Simulation summary

Sr₄SnSi₂GeO₁₂ (P1) | rigid-ion Morse (force field) | K0: 45 GPa
La₃RhZn₂ (P4/mmm) | PET-MAD-S 1.6 (machine-learned potential) | largest normal-mode wavenumber at the simulation cell's Brillouin-zone center: 127.3 cm-1
La₂InSbTe₆ (Cm) | MACE-MPA-0+D3(BJ) (machine-learned potential) (remark: without LO-TO splitting) | ω_max(Γ): 161 cm-1
Ti₄Fe (I4/m), external pressure of 12 GPa | rev-vdW-DF2 | electronic DOS in a window of about ±0.2 eV centered on the Fermi energy: 1.196 states/eV per atom